| crystal | symmetry | theory | formation energy [eV/atom] | measured |
|---|---|---|---|---|
| cubic Fe3P (iron phosphide) | Fm-3m, No. 225 | r2SCAN | -0.10 | Fe3P (I-4): formation enthalpy = -163 kJ/mol (298 K) |
| monoclinic Dy2CoTcO6 (dysprosium cobalt technetium oxide) | P21/m, No. 11 | r2SCAN | -2.72 | - |